Simulation summary

Task: estimate the PET-OMAD-S (machine-learned potential) result for Al₃RhRu₂ [P4/mmm, tetragonal].
Answer: formation energy -0.81 eV atom⁻¹

Task: estimate the optB88-vdW result for GeS₄Sc₂ [I-4m2, tetragonal] (remark: doubtful: it includes the strain energy of another functional's geometry).
Answer: formation energy -1.61 eV atom⁻¹

Task: estimate the DFT (r2SCAN) result for Cu₂S₃Si [Cm, monoclinic].
Answer: formation energy -0.43 eV atom⁻¹

Task: estimate the DFT (LDA) result for Al₃LaO₉Y₂ [Cm, monoclinic] (remark: doubtful: it includes the strain energy of another functional's geometry).
Answer: formation energy -3.43 eV atom⁻¹